Q: What does DFT-r2SCAN give for triclinic RbNTeO3F4(010) [P-1] (terminated by F over F and O)?
A: The calculated surface gap is 4.07 eV.

Task: estimate the r²SCAN+rVV10 result for orthorhombic AgNbO(SeO3)2(100) [Cmcm] (terminated by Se over O).
Answer: calculated surface gap 1.78 eV